formula, symmetry, method, distance between nearest barium atoms [Å], minimum barium–magnesium bond distance d_min [Å], minimum barium–strontium bond distance d_min [Å]
Ba12Sr3Mg, P4/mmm, r²SCAN, 4.14, 4.14, 4.34